At the r2SCAN+U level, monoclinic Mo₂RuNaO₈ (C2/m, no. 12) shows a nearest neighbours (Mo–O) of 1.71 Å, a nearest neighbours (Ru–O) of 2.01 Å and a nearest neighbours (Na–O) of 2.41 Å.